Cr3Te4 [#12] by r2SCAN+SOC -> magnetocrystalline anisotropy energy per unit volume 0.51 MJ/m³, MCA energy 0.18 meV per magnetic atom, μ₀H_K 1.9 T, κ (magnetic hardness) 1.18, theoretical limit of the magnetic energy product (BH)_max 91 kJ/m³
Nb2Mn3Co [P63/mmc] by r2SCAN+SOC -> magnetocrystalline anisotropy energy per unit volume 1.66 MJ/m³, MCA energy 0.22 meV per magnetic atom
FePd (iron palladium) [#129] by r2SCAN+SOC -> magnetocrystalline anisotropy energy per unit volume 0.67 MJ/m³, MCA energy 0.12 meV per magnetic atom, μ₀H_K 1.2 T, κ (magnetic hardness) 0.64, theoretical limit of the magnetic energy product (BH)_max 416 kJ/m³ [experimental value: FePd (L1_0, P4/mmm): magnetic anisotropy constant = 1.8 MJ/m³ (298 K)]
Ni14PdCu [#38] by r2SCAN+SOC -> magnetocrystalline anisotropy energy per unit volume 0.091 MJ/m³, MCA energy 0.0071 meV per magnetic atom
Fe4Co2SnSi [P-4m2] by r2SCAN+SOC -> magnetocrystalline anisotropy energy per unit volume 0.34 MJ/m³, MCA energy 0.034 meV per magnetic atom, μ₀H_K 0.59 T, κ (magnetic hardness) 0.45, theoretical limit of the magnetic energy product (BH)_max 401 kJ/m³
Fe4Ni3Pt4 [#71] by r2SCAN+SOC -> magnetocrystalline anisotropy energy per unit volume 0.94 MJ/m³, MCA energy 0.12 meV per magnetic atom, μ₀H_K 1.8 T, κ (magnetic hardness) 0.82, theoretical limit of the magnetic energy product (BH)_max 345 kJ/m³
Zr2Co2Sn [#65] by r2SCAN+SOC -> magnetocrystalline anisotropy energy per unit volume 0.36 MJ/m³, MCA energy 0.10 meV per magnetic atom
NaMnCrCl6 [P-31c] by r2SCAN+SOC -> magnetocrystalline anisotropy energy per unit volume -0.036 MJ/m³, MCA energy -0.023 meV per magnetic atom
Y2Co3NiP4 [#115] by r2SCAN+SOC -> magnetocrystalline anisotropy energy per unit volume -0.016 MJ/m³, MCA energy -0.014 meV per magnetic atom
Gd2O2BrCl [#99] by r2SCAN+SOC -> magnetocrystalline anisotropy energy per unit volume -0.14 MJ/m³, MCA energy -0.047 meV per magnetic atom
GdLu(PO4)2 [#119] by r2SCAN+SOC -> magnetocrystalline anisotropy energy per unit volume 0.049 MJ/m³, MCA energy 0.044 meV per magnetic atom
Sc4CoNi2Cu [#166] by r2SCAN+SOC -> magnetocrystalline anisotropy energy per unit volume -0.0066 MJ/m³, MCA energy -0.0053 meV per magnetic atom